Calculated properties

- K3SnCl5 (P21/c): r²SCAN bulk modulus 15 GPa